{"formula": "Rh₄ZnMgO₈", "sg": "F-43m, No. 216", "xc": "revPBE", "remark": "doubtful: it includes the strain energy of another functional's geometry", "energy of mixing from MgRh2O4 and ZnRh2O4 in the Fd-3m structure [meV/atom]": -1.715}